Within optB88-vdW//rev-vdW-DF2, the surface reaction ScI3* + H* ⟶ ScI2* + HI* on the Al/Sc-terminated Al3Sc(111) slab (remark: this method puts whole depositions too far uphill) is found to have a reaction energy with each species adsorbed separately of 2.53 eV.
Within optB88-vdW//rev-vdW-DF2, the reaction (Cp)* → CHCHCHCHCH* on Rh(111) precovered with 4.0 CO per nm² (slab cell with a surface area of 1.01 nm²) (remark: not checked against measurements) is found to have a reaction energy with each species adsorbed separately of 0.57 eV.
The reaction Mo(CO)6 → Mo(CO)5* + CO at a full inhibitor layer of butylamine (bound by BuNH2 + OH* → C4H10N* + H2O; 3.6 per nm²), less one molecule per cell, on amorphous Al2O3 with 7.2 OH per nm² (1.11 nm² cell) was studied in r2SCAN+rVV10 (remark: not checked against measurements; one patch of a glass that a learned potential made; the slab has a lower form), where its reaction energy to the adsorbed products, relative to the separated reactants equals 0.40 eV.
Within r2SCAN+rVV10, the reaction Nb-O + H2O → Nb-OH + H-O of one molecule with one Nb-O bond in Nb2O5 glass (for one representative 2 Å Nb–O bond, attacked Nb coordinated by 6 O, leaving O by 2 Nb, Nb–O–Nb angle 163°) (remark: this method missed its lab check on reaction energies; a learned potential made the glass; other bonds change too; the search is unsure in glasses with a metal; the attacked bond doesn't fully break) is found to have a ΔEr with respect to the isolated gas molecule and the empty glass host (exothermic if < 0) of 0.15 eV.
Within RPBE//rev-vdW-DF2, the dissociation of adsorbed NH into adsorbed H and N on Mo(110) (remark: not checked against measurements) is found to have a reaction energy with each species adsorbed separately of -0.20 eV.
Within PBE0-D3(BJ) on r2SCAN+rVV10 geometries, the reaction Al-O + H2O → Al-OH + H-O of one molecule with one Al-O bond in Al3O3N glass (a single 1.79 Å bond taken as typical, Al under attack has 2 Al–O and 2 Al–N bonds, leaving O bridges 3 Al with angles of 89° and 131° to the attacked bond) (remark: the same calculation in r2SCAN+rVV10 missed its lab check on reaction energies; a learned potential made the glass; other bonds change too; the search is unsure in glasses with a metal; the attacked bond doesn't fully break) is found to have a ΔEr with respect to the isolated gas molecule and the empty glass host (exothermic if < 0) of 0.82 eV.
Within optB88-vdW//r2SCAN+rVV10, the reaction O-H* + CoCp2 → O-Co(C5H5)* + CpH (CoCp2 = bis(cyclopentadienyl)cobalt) on methylated a-SiO2 (SiOCH model) with 2.8 Si-CH3 and 1.4 OH per nm² (in-plane cell area 1.45 nm²) (remark: not checked against measurements; one patch of a glass that a learned potential made; the slab may have a lower form) is found to have a reaction energy to the adsorbed products, relative to the separated reactants of -0.65 eV and a net reaction energy with reactants and products at infinite separation and the surface annealed of 0.87 eV.
the bimolecular surface reaction of CoCl2 and Si(CH3)3 adsorbates to CoCl and SiCl(CH3)3 adsorbates on the (0001) face of cobalt was studied in r2SCAN+rVV10//rev-vdW-DF2 (remark: this method puts whole depositions too far uphill), where its reaction energy with each species adsorbed separately equals 0.84 eV.
Within rev-vdW-DF2, the reaction AlH(CH3)2F* → Al(CH3)2F* + H* on Al-terminated Al3Ta(110) (remark: this method puts whole depositions too far uphill) is found to have a reaction energy with each species adsorbed separately of 0.23 eV.
decomposition of surface-bound SiHF3 to SiHF2* and F* on Ru/Si-terminated CsCl-type RuSi (110) was studied in rev-vdW-DF2 (remark: not checked against measurements; a pose with a barely broken bond is lower), where its reaction energy with each species adsorbed separately equals -0.53 eV.
Ta(CH3O)3(NH2)_ads → Ta(CH3OH)(CH3O)2(NH)_ads on TaN(10-11) (ε phase, N surface termination) was studied in optB88-vdW//rev-vdW-DF2 (remark: this method puts whole depositions too far uphill), where its reaction energy with each species adsorbed separately equals 0.78 eV.
Within RPBE//r2SCAN+rVV10, the reaction Cl* + H* → HCl(g) (recombinative desorption) at the two atoms of one dimer (Si-Cl and Si-H) on otherwise H-covered Si(001)-2×1, calculated in a cell of four dimers (in-plane supercell area 1.18 nm²) (remark: not checked against measurements) is found to have a ΔE to the non-interacting products (reaction energy) of 2.50 eV.